Task: estimate the PET-OMAD-S (machine-learned potential) result for a neutral Au-on-Ta antisite (Au_Ta) in Hf2TaAu (#123) (32-atom cell, from the pure elements) (remark: doubtful: it relaxed to a cell whose proportions differ from the given one's by over 8%).
Answer: formation energy -0.59 eV

Task: estimate the DFT-PBEsol result for the (11-20) face of Co2Pd2Ni3 (#160) (3.9 Å film).
Answer: surface energy 2.29 J/m2

Task: estimate the BEEF-vdW result for a Mo atom occupying a Ti lattice site (Mo_Ti) in Heusler TiPd2Al (1 in 8).
Answer: substitution energy 2.13 eV

Q: What does DFT-r2SCAN give for a neutral Ag interstitial in LaAg8Zn4 (C2/m) (26-atom cell, from the pure elements)?
A: The formation energy is 1.90 eV.

Q: What does DFT-HSE06 give for a Cl atom occupying an O lattice site (Cl_O) (site 6 of 6) in CaLaFeSnO6 (#7) (1 in 24) (remark: not the ground state)?
A: The substitution energy is 2.97 eV.

Task: estimate the TM result for the (11-20) surface of TiWP2 (P-3m1) (11.2 Å film).
Answer: density of states within about 0.2 eV of the Fermi level 0.674 states/eV per atom

Q: What does DFT-HSE06 give for the (110) surface of Ta5Mo4 (I4/mmm) (6.8 Å film)?
A: The density of states within about 0.2 eV of the Fermi level is 0.677 states/eV per atom.

Q: What does RS-DDH give for a neutral Se-on-S antisite in Y4N2S2Se (C2/m) (27-atom cell)?
A: The calculated widest gap near the Fermi level is 2.472 eV and the calculated gap between filled and empty levels is 2.472 eV.

Q: What does DFT-PBEsol give for the (110) face of Ti4FeZn (#123) (8.3 Å film)?
A: The work function is 4.19 eV.

Task: estimate the DFT-HSE06 result for neutral H at an interstitial site (H_i) in ScOsGe (#189) (27-atom cell).
Answer: density of states within about 0.4 eV of the Fermi level 0.204 states/eV per atom

Task: estimate the r2SCAN+SOC result for La14InAl (#123).
Answer: density of states within about 0.4 eV of the Fermi level 1.315 states/eV per atom

Task: estimate the DFT-r2SCAN result for the (11-20) face of Mo4InGeC2 (#187) (6.2 Å film).
Answer: surface energy 2.15 J/m2